Compound; Space group; System; Functional; Typical spacing from one magnesium atom to the closest other magnesium atom [Å]; Typical d_NN(Mg→Rh) [Å]; Typical spacing from one rhodium atom to the closest other rhodium atom [Å]
Rh; Fm-3m; randomly placed Mg atoms on Rh sites, 2.9 for every 100 atomic sites of the perfect crystal; DFT (PBEsol); 4.17; 2.66; 2.65